We ran DD-RSH-CAM on Pd on Ta's site in B-Ta2O5 (C2/c) and found that its shortest Pd–O separation, defect charge +1 is 1.88 Å, its distance of the Pd atom from the lattice site, charge +1 is 0.23 Å, its shortest Pd–O separation, defect charge 0 is 1.91 Å, its distance of the Pd atom from the lattice site, charge 0 is 0.20 Å, its shortest Pd–O separation, defect charge -1 is 1.91 Å and its distance of the Pd atom from the lattice site, charge -1 is 0.18 Å.